Crystal & Symmetry & System & Method & Remark & Result \\
\hline
GaAlSb2 & P-4m2 & Li on Ga's site, an ordered alloy & r²SCAN+rVV10 & - & Bader charge on Li for defect charge state q = -2 0.84 e \\
amorphous 1:2:1 indium-gallium-zinc oxide & - & Ga atom (bonded to 4 O; 3.01 Å from the defect) at an O vacancy holding one H (charge +1; as H on metal; the missing O was bonded to 2 Ga and 1 Zn; nearest metals Ga at 1.6 Å, Zn at 2.6 Å, Ga at 2.7 Å, Ga at 2.9 Å and Ga at 3.1 Å) & r2SCAN meta-GGA & not checked against measurements; a learned potential made the glass; without the cell's charged background, about 0.2 eV higher per unit of positive charge; with the core hole its sign may differ & initial-state Ga 1s core-level shift (CLS) from the mean Ga binding energy in the defect-free film -0.06 eV; Ga 1s BE shift (initial state only, same atom, defective minus pristine) 0.13 eV \\
Hf$_{0.75}$Zr$_{0.25}$O$_{2}$ (Pbcn, SG 60) with germanium at 6.25% of cation sites & - & stress-free, one quasi-random Hf23Zr7Ge2O64 cell & r²SCAN+rVV10 & not checked against measurements & relative energy (polar Pca2_1 phase = 0) 34.7 meV per formula unit \\
polar orthorhombic HfO$_{2}$ (space group Pca2_1) with 3.12% of the cations replaced by Ba and 6.25% by Ta & - & stress-free, one quasi-random Hf29Ta2BaO64 cell, uniform polarization reversal through the tetragonal structure & DFT-LDA & the same calculation in r2SCAN+rVV10 missed its lab check; real films switch at far lower fields & intrinsic coercive field for forward switching, from the steepest slope of the energy path 15.7 MV/cm; intrinsic switching field from the maximum slope of the energy path, backward 16.1 MV/cm \\
shorted thin-film capacitor of wurtzite-structured AlN(0001) with Ti-terminated TiN(111) as top and bottom electrodes & - & 8 cation planes thick, rock-salt TiN strained to fit the film, abrupt single-domain model, with 2/3 N added for each outermost cation at its top interface, polarized toward the top interface & RPBE on r²SCAN+rVV10 geometries & the same calculation in HSE06 missed its lab check & Φ$_{n}$ (P pointing away from the interface) 1.85 eV; E$_{C}$ − E$_{F}$ at the interface that the polarisation points towards 2.63 eV; hole injection barrier at the electrode from which the polarization points away 2.51 eV; φ$_{Bp}$ at the interface where P points from the film into the electrode 1.73 eV \\
gaseous BMe2(dmp)⁺ & - & doublet, cation of: (3-dimethylaminopropyl)dimethylborane & ωB97X-D3(BJ) & - & maximum bond angle θ(C-B-N) 118 ° \\
O vacancy close to the Ge(001)/SiO$_{2}$ interface & - & 0.4 Å into the Ge from interface 2, at a site bonded to 2 Ge, Fermi level at the VBM of Ge, against O2 molecules & HISS & one site in one model; not checked against measurements & formation energy of the defect with charge q = 0 2.97 eV; formation energy of the defect with charge q = -1 5.13 eV; formation energy of the defect with charge q = -2 5.89 eV \\
C & Fd-3m & Zn on C's site, charge -1, spin 1/2, about C3v symmetry, nucleus: Zn with 4 C at 1.78 to 1.85 Å, part of the defect, 1.85 Å from the atom with the most spin & PBEsol on HSE06 geometries & a mean over unlike nuclei or directions & zinc-67 nuclear quadrupole coupling constant (NQCC) 79.7 MHz; site spin magnetisation (Voronoi-cell integration) 0.141 electrons \\
HBr-mediated In–N bond scission in the InN model cluster In(OH)$_{2}$(H$_{2}$O)-NH$_{2}$ in water & - & 3 further explicit waters, etchant at 1 mol/L, its parts already together, a path on which the metal first binds the new group & B3LYP-D4/C-PCM & this method missed its lab check; the metal has fewer neighbors than in many solids, so may react far more easily than its film; the metal may hold too few waters; ωB97M-V's barriers on metals are below measured ones & Gibbs free energy increase at 25 °C between the two points that define the ωB97M-V barrier 47.1 kJ/mol \\
zincblende indium monophosphide & F$\bar{4}$3m, cubic & vacancy–C complex (VP–CP), charge 0, C1 symmetry, local vibrational mode: the 2nd highest of 3 & r2SCAN meta-GGA & - & kinetic energy distribution (KED) fraction for the C atom in the defect 0.95; squared amplitude of the normalised mass-weighted eigenvector on one In atom at a distance of 2.24 Å from the defect C 0.02; displacement angle θ relative to ⟨110⟩ (defect C) 5 ° \\
InAs (indium monoarsenide) & F$\bar{4}$3m, cubic & in compression along [110], other stresses relaxed & r2SCAN meta-GGA & past the first instability in r2SCAN & compressive true stress σ$_{true}$ at 14% compressive strain 14.0 GPa; compressive true stress σ$_{true}$ at 16% compressive strain 16.1 GPa; compressive true stress σ$_{true}$ at 18% compressive strain 17.2 GPa; compressive true stress σ$_{true}$ at 19% compressive strain 16.8 GPa; compressive true stress σ$_{true}$ at 20% compressive strain 14.7 GPa \\
reaction NiCp(NO)* → Ni(NO)* + (Cp)* on Ni-terminated δ-Ni2Si(100) (axes b < a < c) precovered with 22.9 Ni per nm² & - & 1.05 nm² cell & optB88-vdW//rev-vdW-DF2 & the same calculation in rev-vdW-DF2 missed its lab check on clean surfaces' barriers; the saddle has no imaginary mode on a rigid slab & barrier height from the adsorbed reactant to the transition state 0.14 eV; apparent activation barrier, referenced to the gas-phase reactant -3.59 eV \\